Simulation summary

r²SCAN with HSE06 band edges predicts that Sr on Al's site in wurtzite AlN in P63mc (in the growth that favours it most, with chemical potentials relative to the elements of -0.75 eV for Sr and -2.23 eV for Al) (remark: not converged with the cell's size; not checked against measurements) has an E_f(q = -1, EF = E_VBM) of 6.14 eV and a formation energy with the Fermi level at midgap of 3.34 eV.